* VSrF5 in C2/c, no. 15: r²SCAN max. atomic spin moment m_s 1.860 μB
* Ga3P2As in I-4m2, no. 119: r²SCAN computed E_g 1.75 eV
* Ag6Cl5I in Cmmm, no. 65: PBEsol cell length a 5.603 Å, unit-cell parameter b 16.45 Å, unit-cell edge length c 5.587 Å, density 6.136 g/cc, nearest-neighbor distance averaged over all atoms 2.682 Å
* ordered Ga0.5Al0.5P0.5Sb0.5 in I2_12_12_1, no. 24: WC (remark: doubtful: it includes the strain energy of another functional's geometry) ΔH_f -0.25 eV per atom
* copper aluminum telluride (CuAlTe2) in P3m1, no. 156: PBE frequency of the lowest Γ-point optical mode (negative values denote imaginary frequencies) 31.23 cm⁻¹
* Al2CoMn in P4/mmm, no. 123, ε_biax = -2.4% in the (110) plane: r²SCAN (remark: doubtful) N(E) within ~0.2 eV of E_F 0.528 states/eV per atom, average band velocity magnitude at E_F 2.986 10⁵ m/s, spin polarisation of the electronic states near the Fermi level -65.75 %, max. atomic spin moment m_s 2.151 μB
* AlTiO3 in P3m1: PBE+D3(BJ) net magnetic moment μ 0.20 μB/atom
* BiHgCaF in P4/nmm, no. 129: PBEsol atomic volume 22.6 Å³/atom